{"compound": "MgRhSi2", "space_group": "#63", "system": "neutral nitrogen interstitial defect, 32-atom cell, from the pure elements", "method": "PBEsol", "ΔEf [eV]": -0.25}
{"compound": "ScZnGa5", "space_group": "#123", "system": "neutral native gallium interstitial, 28-atom cell, from the pure elements", "method": "PBEsol", "ΔEf [eV]": 0.66}
{"compound": "TaVGe", "space_group": "#129", "system": "neutral germanium vacancy, 24-atom cell, from the pure elements", "method": "LDA", "remark": "doubtful: it includes the strain energy of another functional's geometry", "ΔEf [eV]": 3.79}
{"compound": "Mg3La3Ir2Au", "space_group": "#157", "system": "neutral native magnesium interstitial, 27-atom cell, from the pure elements", "method": "PBEsol", "ΔEf [eV]": 2.61}
{"compound": "MgHfFe4", "space_group": "#216", "system": "neutral iron-on-hafnium antisite defect, 24-atom cell, from the pure elements", "method": "r2SCAN", "remark": "doubtful", "ΔEf [eV]": 1.46}
{"compound": "MgSc6SnN8", "space_group": "#111", "system": "neutral nitrogen vacancy (next to 3 Sc and 1 Sn), 32-atom cell, from the pure elements", "method": "r2SCAN+rVV10", "remark": "doubtful: it includes the strain energy of another functional's geometry", "ΔEf [eV]": 3.14}
{"compound": "CaPtAuAl2", "space_group": "#129", "system": "neutral native aluminum interstitial, 30-atom cell, from the pure elements", "method": "r2SCAN", "remark": "doubtful: a label or description may not fit the structure that was computed", "ΔEf [eV]": 1.09}
{"compound": "YSc4Ir5", "space_group": "#123", "system": "neutral scandium-on-yttrium antisite defect, 40-atom cell, from the pure elements", "method": "HSE06", "remark": "doubtful: it includes the strain energy of another functional's geometry", "ΔEf [eV]": -0.53}
{"compound": "HfZr3N", "space_group": "#221", "system": "neutral zirconium vacancy, 40-atom cell, from the pure elements", "method": "SCAN+rVV10", "remark": "doubtful: it includes the strain energy of another functional's geometry", "ΔEf [eV]": 4.14}
{"compound": "Bi3AsSe2", "space_group": "#15", "system": "neutral selenium vacancy (site 2 of 2), 36-atom cell, from the pure elements", "method": "HSE06", "remark": "doubtful: it includes the strain energy of another functional's geometry", "ΔEf [eV]": -0.89}
{"compound": "ordered Sn0.0625Ge0.375Si0.5625", "space_group": "#6", "system": "neutral tin-on-silicon antisite defect (site 2 of 9), 32-atom cell, from the pure elements", "method": "r2SCAN", "ΔEf [eV]": 0.55}
{"compound": "Ga3Al3N4P2", "space_group": "P3m1", "system": "neutral Ga-on-P antisite (site 1 of 2), 36-atom cell, from the pure elements", "method": "SevenNet-l3i5 (machine-learned potential)", "ΔEf [eV]": 1.10}